Computed values

RuO3(ads) → RuO2(ads) + O(ads) on Ru(0001) at a C precoverage of 3.9 nm⁻², 1.02 nm² cell | optB88-vdW//rev-vdW-DF2 (remark: the same calculation in rev-vdW-DF2 missed its lab check on clean surfaces' barriers; the layer rearranges into a higher form than its reference, and a lower one may exist; an adsorbed state may be short-lived; the search may have missed a lower arrangement of the layer) | activation energy (E_a) relative to the adsorbed reactant state 0.11 eV
rutile SnO2(110), hydroxylated with 4.7 terminal OH/nm² and 4.7 bridging OH/nm², reaction O-Sn(NMe2)3* + H2O → O-Sn(NMe2)2(OH)* + HNMe2 (co-reactant's ligand exchange; following O-H* + Sn(NMe2)4 → O-Sn(NMe2)3* + HNMe2; the grafted Sn is bonded to one O and one OH of the surface), 1.29 nm² cell | transition-state theory on r2SCAN+rVV10 (remark: this method missed its lab check on barriers; a barrierless path may exist; a lower path may exist; sensitive to the slab's thickness) | lg(k/s⁻¹), adsorbed state → TS, at 300 °C 6.2 | lg(k/s⁻¹), adsorbed state → TS, at 400 °C 7.2
gas-phase dissociative ionization e⁻ + Sn(OEt) → Sn⁺ + OEt + 2 e⁻ | r2SCAN-D4//ωB97X-D3(BJ) (remark: not checked against measurements; a structure keeps a stray imaginary mode) | 0 K thermochemical threshold energy 10.29 eV
amorphous SiO2 with one OH group to six Si (modelled as Si36O75H6), one Ne atom, at one cell's bottleneck, in a ring of 12 Si and 12 O atoms, centred 2.45 Å from the nearest atom of the undisturbed glass, closest contact Ne to O 2.58 Å | r2SCAN on r2SCAN+rVV10 geometries (remark: not checked against measurements; the glass is a bond-switching model) | permeation barrier (highest point on the lowest-barrier path through the glass, relative to the free gas) 0.12 eV | E_TS − E_min for diffusion (TS: highest point of the easiest path through the glass, min: lowest-energy site) 0.19 eV
a-Al2O3 on a-InGaZnO4, added N atom (bonded to 1 O at 1.54 Å, 1 Al at 1.87 Å, 1 Ga at 2.04 Å and 1 In at 2.27 Å; 0.1 Å into the amorphous InGaZnO4 from the interface) at an O vacancy with added N (charge +1; 0.1 Å into the amorphous InGaZnO4 from the interface) in a stack | HSE06 (remark: one small model of the interface; includes a wider rearrangement of the stack) | ground-state intrinsic atomic orbital (IAO) charge on the nitrogen atom -0.60 e
beta-Si3N4 (0001) surface bearing 6.0 NH2 and 6.0 NH per nm², etch step (*N)2Si(OH)2 + H2O(g) → (*N)Si(OH)3 + *NH (H2O breaking the Si-N back bond; once the site has reacted with 1 H2O; the site also has a dative bond to *NH2), 1.50 nm² cell | r2SCAN+rVV10 | Bader charge of the reacting N at the TS -2.26 e | Bader charge of the reacting Si at the TS 3.24 e | Bader charge of the reacting O at the TS -1.35 e | Bader charge of the reacting H at the TS 0.59 e
Ni3Si (Pm-3m), nitrogen interstitial defect (N_i), under 1 bar of N2, if no compound forms | r²SCAN (remark: not checked against measurements) | log₁₀ c_eq (dissolved N atoms per host atom, T = 100 °C) -32.3 | log₁₀ c_eq (dissolved N atoms per host atom, T = 400 °C) -20.3 | log₁₀ c_eq (dissolved N atoms per host atom, T = 800 °C) -14.7
bare anatase TiO2(101) slab, ordered monolayer of the thiol C18H38S (R-SH → RS* + H*, R = octadecyl, H* on a surface anion), 2.58 molecules per nm², 1 per cell | r2SCAN+rVV10 on rev-vdW-DF2 geometries (remark: not checked against measurements; protons moved, so the layer isn't quite the equation's product) | monolayer formation energy per molecule from the uncoated substrate and the vapor (negative values favorable) -2.38 eV
asymmetric 46.4° grain boundary (12 -11 5)/(16 -3 -5) (Σ29) in fluorite CoSi2 | PBEsol + Landauer transport (remark: the same calculation in r2SCAN missed its lab check on pure metals' clean boundaries; a lower structure may exist; may not be converged) | ASR (area-specific resistance) 1.93 fΩ m² | ⟨R⟩ for electrons impinging from the (12 -11 5) grain 61.2 % | ⟨R⟩ for electrons impinging from the (16 -3 -5) grain 60.8 % | area-normalized Landauer conductance 0.3169 ×10¹⁵ S/m²
gas-phase abstraction Ru(cymene)(tmm) + OH → Ru(cyclo[C(C(CH3)2)CHCHC(CH3)CHCH])(tmm) + H2O, cymene: p-cymene, tmm: trimethylenemethane | ωB97X-D3(BJ) | entropy of the doublet transition state relative to the separated reactants at 298 K and 1 bar -149.8 J/(mol K) | vibrational zero-point component of Δ‡H on the doublet PES referenced to the separated reactants -1.9 kJ/mol
AbA CaC AbA CaC AbA-stacked 5-layer MoS2, sites lettered from the bottom, anions in capitals | rev-vdW-DF2 (remark: not checked against measurements) | E_v vs. top-surface vacuum level -5.555 eV | conduction band minimum relative to the top vacuum level -4.606 eV
In-Ga-Zn oxide (amorphous, 2:1:1 metal atomic ratio), O atom (bonded to 2 In, 1 Ga and 1 Zn; 2.60 Å from the defect) at interstitial H (charge -1; as a hydroxyl; nearest metals In at 2.7 Å, In at 2.8 Å, In at 2.9 Å, Ga at 2.9 Å and Ga at 2.9 Å) | r²SCAN (remark: such values missed their lab check; a learned potential made the glass; metals trap two of the electrons, and in HSE06 such forms are almost never as stable as charge +1; includes a lasting rearrangement of the glass) | ¹⁷O quadrupolar coupling constant C_Q -1.25 MHz | quadrupolar asymmetry 0.65
hexagonal La2O3, oxygen divacancy (V_O–V_O), charge -2, spin 1, on the O site with 6 La at a mean 2.73 Å and the O site with 4 La at a mean 2.39 Å, about Cs symmetry | r2SCAN on HSE06 geometries | integrated spin density summed over all La sites 1.36 electrons | integrated spin density summed over all O sites 0.64 electrons
clean (10-10)-oriented AlN surface, O atom (in CHO2; bonded to C, and to Al of the surface; one of 2 alike) of reacted HCOOH (split into CHO2 (on Al) and H (on N)), coverage 1.08 per nm² | r2SCAN+rVV10 (remark: other products may be lower) | d_O-C 1.25 Å | distance from adsorbate O to the bonded surface Al atom 1.87 Å | Δz above the uppermost heavy atom of the adsorbate-free surface 1.8 Å
gas-phase reaction AlCl2(OMe) → AlCl2 + OMe | ωB97M(2)//PBE0-D3(BJ) (remark: not checked against measurements) | reaction enthalpy for bond cleavage at 298 K 469.2 kJ/mol
gaseous NiCl2(NHMe2) | r2SCAN-D4//PBE0-D3(BJ) | triplet → BS singlet spin-state energy ΔE 38.4 kJ/mol